First-principles data

wurtzite AlN (P63mc), vanadium (V, which isn't a vacancy) on Al's site, charge 0, spin 1, about C3v symmetry, nucleus: Al with 4 N at 1.88 to 1.90 Å, 3.12 Å from the atom with the most spin, mean of 3 alike / HSE06 / quadrupole coupling eQVzz/h of ²⁷Al 1.90 MHz / field-gradient asymmetry η 0.47 / net spin on the atom (in its Voronoi cell) 0.005 electrons / net s spin on the atom (in its PAW sphere) 0.001 electrons / net p spin on the atom (in its PAW sphere) 0.002 electrons / net d spin on the atom (in its PAW sphere) 0.001 electrons
α-Al2O3 (R-3c), C on O's site next to Cl on O's site, charge 0, spin 1/2, about C1 symmetry, nucleus: Al with 5 O at 1.89 to 2.06 Å and 1 C at 1.91 Å, 1.91 Å from the atom with the most spin / DD-PBE0 on HSE06 geometries / quadrupole coupling eQVzz/h of ²⁷Al -14.1 MHz / net spin on the atom (in its Voronoi cell) 0.015 electrons